V_O with added N near the a-La2O3/a-SiO2 interface, 0.5 angstroms inside the La2O3 (amorphous) from interface 1; HSE06 (remark: one site in one model; the glass itself may hold the carrier; a lower electronic state wasn't relaxed; includes a wider rearrangement of the stack; this method missed its lab check); thermodynamic transition level ε(+3/+2) relative to the valence band maximum of amorphous La2O3 0.25 eV
an O vacancy near the interface of amorphous La2O3 on amorphous HfO2, 5.7 Å into the amorphous La2O3 from interface 1, at a site bonded to 4 La; HISS (remark: one site in one model; a metastable level in HSE06; the glass itself may hold the carrier; the defect moves or rebonds away from this site; a nearby site is lower; a lower state of another sort isn't counted; not converged with the cell's size; a lower structure may be missing; the same calculation in HSE06 missed its lab check); thermodynamic transition level ε(+2/+1) relative to the valence band maximum of amorphous La2O3 4.74 eV